First-principles data

## tetragonal Cu2ZnSiTe4(001) deposited on cubic CdSe(100)
r²SCAN+rVV10 results
work of separation: 0.919 J/m²
shortest distance across: 2.40 Å
interface dipole: -0.529 eV

## cubic Al(100) deposited on tetragonal Ba2Nb5O9(001)
r²SCAN+rVV10 results
work of separation: 1.18 J/m²
shortest distance across: 1.96 Å
contact potential: 1.25 eV